Calculated properties

## the reaction MoO(OH)Cl2* → MoOCl2* + OH* on Mo/N-terminated β-Mo2N(001)
optB88-vdW//rev-vdW-DF2 results
remark: this method puts whole depositions too far uphill
reaction energy with each species adsorbed separately: 0.83 eV

## ruthenium (Ru) (P6_3/mmc), F adatom on the (0001) surface, unreconstructed, with the B step (close-packed, with a triangular microfacet), on the vicinal (01-19) surface with terraces 10.5 Å wide on average, between A and B steps in turn, one F per 8.1 Å of step
GGA-PBEsol results
remark: not checked against measurements
energy gain on moving from the preferred terrace site to the preferred step site (positive if more stable at the step): 0.43 eV
change in step energy per unit length on moving F from the terrace to the step: -54 meV/Å
log₁₀ of the step/terrace Boltzmann population ratio per site at 25 °C (lowest-energy site of each, dilute limit): 7.3
log₁₀ of the step/terrace Boltzmann population ratio per site at 200 °C (lowest-energy site of each, dilute limit): 4.6
log₁₀ of the step/terrace Boltzmann population ratio per site at 400 °C (lowest-energy site of each, dilute limit): 3.2

## a-HfO2/a-InGaZn4O7 stack, In atom (bonded to 5 O at 2.06 to 2.28 Å; 1.6 Å into the amorphous InGaZn4O7 from the interface) in a stack
PBEsol ΔSCF on HSE06 geometries results
remark: atoms' shifts narrowly missed their lab check; one small model of the interface
In 3d XPS peak shift towards higher binding energy from the average position inside the amorphous InGaZn4O7: -0.20 eV
initial-state In 3d core-level shift with respect to the average line position inside the a-InGaZn4O7: -0.22 eV
electronic relaxation contribution to the In 3d BE shift from the average over interior indium atoms of the amorphous InGaZn4O7: 0.02 eV

## 4H-silicon carbide, Te_{Si}–V_{Si} center, in the lowest form on its migration path
GGA-PBEsol results
remark: not checked against measurements
lowest principal elastic dipole moment at charge -2 and E_F = E_v (positive sign: defect expands the lattice): -7.7 eV
intermediate principal component of the defect elastic dipole in charge state -2, Fermi energy at the valence-band maximum, positive for a defect that expands the host: 6.3 eV
largest elastic dipole eigenvalue at charge -2, Fermi energy at the valence-band maximum (positive if the lattice expands): 16.8 eV